r²SCAN run on a-InGaZnO4 at a low density of 5.24 g/cm³, O atom (bonded to 1 In and 3 Zn; to 2 In and 2 Zn without the defect; 3.96 Å from the defect) at an O vacancy holding one H (charge +1; as H on metal; the missing O was bonded to 1 In, 1 Ga and 1 Zn; nearest metals Ga at 1.6 Å, Zn at 2.1 Å, In at 2.5 Å, Zn at 3.0 Å and In at 3.6 Å) (remark: such values missed their lab check; a learned potential made the glass) finished: ¹⁷O C_Q = -3.14 MHz, quadrupolar asymmetry parameter η_Q = 0.54